{"formula": "ScVRu2", "sg": "P4/mmm", "xc": "r2SCAN meta-GGA", "ħω_p (intraband, unscreened) [eV]": 3.85, "smallest principal Drude plasma energy ħω_p [eV]": 3.39, "energy of the lowest plasmon mode [eV]": 10.86, "solar energy absorption of an opaque layer [%]": 40, "fraction of daylight transmitted by a 10-nm-thick film [%]": 9, "width of the photon-energy range with hyperbolic dispersion [eV]": 0.00}
{"formula": "Zn3AgCa4", "sg": "Pmm2", "xc": "r2SCAN meta-GGA", "ħω_p (intraband, unscreened) [eV]": 4.55, "smallest principal Drude plasma energy ħω_p [eV]": 3.46, "energy of the lowest plasmon mode [eV]": 4.02, "extent of the optically clear region above the plasmon energy [eV]": 0.00, "localised surface plasmon Q factor (−ε_1/ε_2) for 633 nm light": 1.6, "solar energy absorption of an opaque layer [%]": 25}
{"formula": "OsY2Li", "sg": "Fm-3m", "xc": "r2SCAN meta-GGA", "ħω_p (intraband, unscreened) [eV]": 4.36, "energy of the lowest plasmon mode [eV]": 10.29, "solar energy absorption of an opaque layer [%]": 48, "fraction of daylight transmitted by a 10-nm-thick film [%]": 29, "average interband contribution to Im(ε) in the 800–2500 nm range": 22}
{"formula": "AgCu3", "sg": "R-3m", "xc": "r2SCAN meta-GGA", "ħω_p (intraband, unscreened) [eV]": 8.81, "smallest principal Drude plasma energy ħω_p [eV]": 8.50, "localised surface plasmon Q factor (−ε_1/ε_2) for 633 nm light": 1.7, "solar energy absorption of an opaque layer [%]": 18, "fraction of daylight transmitted by a 10-nm-thick film [%]": 44, "width of the photon-energy range with hyperbolic dispersion [eV]": 0.00}
{"formula": "Ni2Hf2Sb", "sg": "P4/mbm", "xc": "r2SCAN meta-GGA", "ħω_p (intraband, unscreened) [eV]": 3.20, "smallest principal Drude plasma energy ħω_p [eV]": 2.48, "energy of the lowest plasmon mode [eV]": 16.75, "solar energy absorption of an opaque layer [%]": 42, "fraction of daylight transmitted by a 10-nm-thick film [%]": 22, "width of the photon-energy range with hyperbolic dispersion [eV]": 0.00}
{"formula": "MnV3Zr2", "sg": "R-3m", "xc": "r2SCAN meta-GGA", "ħω_p (intraband, unscreened) [eV]": 3.13, "smallest principal Drude plasma energy ħω_p [eV]": 2.96, "energy of the lowest plasmon mode [eV]": 9.37, "localised surface plasmon Q factor (−ε_1/ε_2) for 633 nm light": 0.25, "solar energy absorption of an opaque layer [%]": 38, "fraction of daylight transmitted by a 10-nm-thick film [%]": 18}
{"formula": "FeMoNb2", "sg": "P4/mmm", "xc": "r2SCAN meta-GGA", "ħω_p (intraband, unscreened) [eV]": 6.00, "energy of the lowest plasmon mode [eV]": 11.96, "solar energy absorption of an opaque layer [%]": 37, "fraction of daylight transmitted by a 10-nm-thick film [%]": 14, "width of the photon-energy range with hyperbolic dispersion [eV]": 0.00, "average interband contribution to Im(ε) in the 800–2500 nm range": 40}
{"formula": "AlGaPt4Sc2", "sg": "Amm2", "xc": "r2SCAN meta-GGA", "ħω_p (intraband, unscreened) [eV]": 4.30, "smallest principal Drude plasma energy ħω_p [eV]": 3.29, "energy of the lowest plasmon mode [eV]": 12.51, "solar energy absorption of an opaque layer [%]": 47, "fraction of daylight transmitted by a 10-nm-thick film [%]": 26, "width of the photon-energy range with hyperbolic dispersion [eV]": 0.00}